Simulation summary

Crystal; Symmetry; Case; Functional; 50% thermal conductivity accumulation frequency [1/cm]; 90% thermal conductivity accumulation frequency [1/cm]
CaMg6ZnO8; P4/mmm; T/K = 600; r2SCAN meta-GGA; 69; 327
BaCaZnAs2; Cmc21; T/K = 600; r2SCAN+rVV10; 43; 127